Simulation summary

r²SCAN run on tetragonal yttrium oxyfluoride(201) finished: E_surf = 0.97 J m-2
r²SCAN run on NiPrSb(10-13) (P63/mmc), non-spin-polarized finished: E_surf = 1.14 J m-2
r²SCAN run on AlPdAcSi2(100) (I4mm) finished: E_surf = 0.99 J m-2
r²SCAN+rVV10 run on 3R-tungsten disulfide(0001) finished: E_surf = 0.19 J m-2
PBE run on B2 ZnSc(110) (Pm-3m) finished: E_surf = 1.29 J m-2
r²SCAN+rVV10 run on ZrVSb (P4/nmm), (111) surface finished: E_surf = 1.52 J m-2
r²SCAN run on BaBe4Si3 (P4/mmm), (103) surface (remark: perhaps lowered by a distortion) finished: E_surf = 0.61 J m-2
PBE run on AuAgLa2(111) (Fm-3m) finished: E_surf = 0.79 J m-2
r²SCAN+rVV10 run on In2Pt(331) (Fm-3m) finished: E_surf = 1.19 J m-2
r²SCAN run on L12 ZnPt3(221) (Pm-3m) finished: E_surf = 1.75 J m-2
PBE run on BePt2(001) (I4/mmm) finished: E_surf = 1.67 J m-2
r²SCAN+rVV10 run on vanadium phosphide (VP) (Fm-3m), (100)-oriented surface finished: E_surf = 0.90 J m-2